Calculated properties

r²SCAN shifted to the HSE06 gap gives CaAgAs [P6₃mc, No. 186] a calculated blueshift of the absorption onset from the bandgap of 0.04 eV, an absorption threshold for vertical transitions at α = 10 μm⁻¹ of 2.01 eV, a 589 nm absorption coefficient due to k-conserving transitions of 13 per μm and a theoretical maximum power conversion efficiency of a 0.5 μm thick solar cell from direct absorption of 14.8 %.
r²SCAN+U+rVV10 shifted to the HSE06 gap predicts that Tl₂NiI₂Cl₂ [Fmmm, No. 69] has a calculated blueshift of the absorption onset from the bandgap of 0.54 eV, an absorption threshold for vertical transitions at α = 10 μm⁻¹ of 2.92 eV, a 589 nm absorption coefficient due to k-conserving transitions of 0.54 per μm and a theoretical maximum power conversion efficiency of a 0.5 μm thick solar cell from direct absorption of 14.9 %.
r²SCAN+rVV10 shifted to the HSE06 gap predicts that AlPSe₄ [P222, No. 16] has a calculated blueshift of the absorption onset from the bandgap of 0.23 eV, an absorption threshold for vertical transitions at α = 10 μm⁻¹ of 3.23 eV, a 589 nm absorption coefficient due to k-conserving transitions of 0.00 per μm and a theoretical maximum power conversion efficiency of a 0.5 μm thick solar cell from direct absorption of 7.7 %.
r²SCAN+rVV10 shifted to the HSE06 gap predicts that Tl₃Ce₂NdS₆ [C2/m, No. 12] (remark: 4f levels left out) has a calculated blueshift of the absorption onset from the bandgap of 0.39 eV, an absorption threshold for vertical transitions at α = 10 μm⁻¹ of 4.97 eV, a 589 nm absorption coefficient due to k-conserving transitions of 0.00 per μm and a theoretical maximum power conversion efficiency of a 0.5 μm thick solar cell from direct absorption of 5.2 %.